First-principles data

formula, case, method, remark, average nickel–fluorine bond length [Å], mean Ni–O(hydroxo) distance [Å], average nickel–water bond length [Å], number of hydrogen bonds donated to outer-sphere water molecules, number of hydrogen bonds accepted from outer-sphere water molecules
aqueous [NiF3(OH)(H2O)2]²⁻, "octahedral, triplet", B3LYP-D4/C-PCM with 12 explicit outer waters, a species may have a lower form, 2.061, 2.051, 2.142, 5, 10